Q: What does CCSD(T)//ωB97X-D3(BJ) give for gaseous TiCl(OH)2 (name: chlorodihydroxotitanium) (remark: not checked against measurements; a ground state's spin is unsure)?
A: The adiabatic EA is 0.55 eV and the vertical photodetachment energy of the anion is 1.20 eV.

Q: What does B2GP-PLYP-D3(BJ)//ωB97X-D3(BJ) give for gaseous TeF (name: tellurium monofluoride)?
A: The adiabatic EA is 2.07 eV.